We ran PBE+D3(BJ) on a nanosheet of HfTiN2Cl2 (Pmm2) (1-layer-thick film) and found that its mean nearest-neighbour distance is 2.205 Å, its vertical distance between the top and bottom atoms is 5.419 Å, its lattice parameter a is 3.367 Å and its b lattice parameter is 4.027 Å.
We ran rev-vdW-DF2 on a nanosheet of β-V2O5 (1-layer-thick film) and found that its CBM effective mass is 0.68 m0.
When BaAg2HfO4(0 1 0) surface (C2/m) (8.5 Å slab) is calculated with DFT-PBEsol, the mean nearest-neighbour distance is 2.080 Å, the separation of the film's two opposite outermost atomic planes is 7.572 Å and the shortest interatomic distance d_min is 1.928 Å.
We ran SevenNet-0 (machine-learned potential) on InGa2As3 (Imm2) and found that its volume per atom is 25.6 Å³/atom.
When a substitutional antimony impurity at the silicon site (site 3 of 6) in Ti2ZrNbSi8 (Cm) (1 of 32 replaced) is calculated with DFT (r2SCAN), the mean density of states in a window of roughly ±0.4 eV centred on EF is 0.353 states/eV per atom.
When Al6P5As (Pmm2) is calculated with rev-vdW-DF2, the calculated VBM–CBM gap is 1.46 eV.
When a (100)-oriented slab of TiSi (thickness ≈ 7 Å, Nb substituted for the outermost Ti) is calculated with DFT-PBEsol, the mean density of states in a window of roughly ±0.2 eV centred on EF is 0.656 states/eV per atom.
We ran MACE-MPA-0 (machine-learned potential) on a substitutional carbon impurity at the nitrogen site (site 2 of 3) in B4N3P (Cm) (1 of 12 replaced) and found that its substitutional energy is 1.79 eV.
We ran SevenNet-l3i5 (machine-learned potential) on Ba4SnPbO8 (Cmmm) (remark: doubtful: the cell and its end members may not have kept one structure) and found that its enthalpy of mixing ΔH_mix from the I4/mmm end members Ba2PbO4 and Ba2SnO4 is 1.874 meV atom⁻¹.
When zinc-blende AlP(1 1 0) surface (F-43m) (17.4 Å slab) is calculated with DFT (r2SCAN), the mean nearest-neighbour distance is 2.353 Å, the separation of the film's two opposite outermost atomic planes is 15.84 Å and the shortest interatomic distance d_min is 2.314 Å.
We ran DFT-PBEsol on Mn4Pt5Ni7 (Cmm2) and found that its heat of formation is -0.20 eV atom⁻¹.
We ran revPBE on a neutral Li interstitial in KNaBr2F8 (I422) (24-atom cell) and found that its total magnetic moment per cell is 1 μ_B and its largest atomic spin magnetic moment is 0.278 μ_B.